Simulation summary

We ran HSE06 ΔSCF on r2SCAN+rVV10 geometries on an O atom (in C6H14O3V; bonded to C and V; one of 2 alike) of the adsorbed product of the step O-H* + VO(OiPr)3 → O-VO(OiPr)2* + iPrOH on α-cristobalite SiO2(101) slab with single (Q3) silanols at a coverage of 4.9 nm⁻² (coverage 0.61 per nm²) (remark: its lab check passed, but had no case like this; the product may have lower forms) and found that its core-level O 1s binding energy (from the vacuum level of the adsorbate-free surface, calibrated to one measured line) is 537.41 eV and its core-level O 1s binding-energy shift (relative to the substrate's own line) is -0.54 eV.